GGA-PBEsol run on polar orthorhombic (Pca21) ZrO2 with Mg on 3.12% of the cation sites and compensating vacancies on 1.56% of the O sites, (001) film at +1% biaxial strain, one quasi-random Zr31MgO63 cell, uniform polarization reversal with the polar and spacer layers swapping roles (remark: not checked against measurements; probably an upper bound) finished: polarization reversal barrier = 33.7 meV per formula unit